DFT results

Q: What does r2SCAN-D4/SMD//B3LYP-D4 with no outer waters and a literature proton hydration energy give for [Hf(SO4)(OH)2(H2O)3](aq) + HSO4⁻(aq) + H⁺(aq) ⇌ [Hf(SO4)2(H2O)4](aq) + H2O (ligand, in any protonation state: sulfate) (remark: not checked against measurements, and ωB97M-V/SMD's mean absolute error on binding constants is 8.1 log units)?
A: The decimal logarithm of the equilibrium constant K at 25 °C is 6.4.